compound, space group, method, result
Dy4B6O15, C2/c, r2SCAN, electron density-of-states effective mass 2.9 mₑ; effective density of states for electrons at T = 300 K 1.2e+20 per cm³; energy separation to the next conduction band 0.00 eV; effective mass of a hole (m*h) 6.5 mₑ; effective hole mass for density of states calculations 5.5 mₑ; VB effective density of states at 300 K 3.2e+20 per cm³
HgGeS3, P-1, HSE06, computed minimum direct band gap 2.89 eV; bandgap calculated with spin–orbit coupling (SOC) 2.85 eV; computed direct band gap with SOC 2.88 eV
FePtBr6, C2/c, r2SCAN+U+rVV10, m*e (∥ layers) 3.4 mₑ; electron density-of-states effective mass 5.6 mₑ; effective density of states for electrons at T = 300 K 3.3e+20 per cm³; CB1–CB2 separation within the CBM spin channel 0.00 eV; effective mass of a hole (m*h) 9.4 mₑ; hole mass mh along the layers 7.0 mₑ
Mg2AgAu, P4/mmm, r2SCAN, volume per atom 17.7 Å^3/atom